First-principles data

Ir2MnTa in Fm-3m, cubic by r²SCAN → maximum magnetic moment on an individual atom 4.01 Bohr magnetons, magnetic polarization J 1.07 T, magnitude of the spin polarization at the Fermi level 54 %, energy gain of the FM state over the most stable alternative spin configuration 50 meV per magnetic atom
BeV20Si4C7 in Cmm2, orthorhombic by r²SCAN → V/N 10.7 Å^3/atom
Nd7Se8 in Fm-3m, (100) surface by r2SCAN+rVV10 → surface formation energy 0.69 J m-2
Pd4SrP3 in P4/mmm, tetragonal by r²SCAN → weighted surface energy γ̄ (Wulff shape) 0.73 J m-2, area fraction of the dominant facet family in the Wulff shape 35 %, flatness of the equilibrium crystal habit 1.01, elongation of the Wulff polyhedron 1, sphericity of the Wulff shape 0.95, E_form (5 nm NP) -0.617 eV per atom
ZnIn2GeP4 in I-42m by r²SCAN → magnetic moment 0.00 μB per atom
Mg4Bi2O9 in P-3c1, trigonal by HSE → calculated minimum direct band gap 2.84 eV
Cu3Pt2Sm in P6/mmm, hexagonal by r²SCAN (remark: +1.02 eV on another face) → difference in adsorption energy (H minus CO) at the r2SCAN level 1.32 eV
CuK2Cl5 in I4mm, tetragonal by HSE → calculated bandgap energy 1.15 eV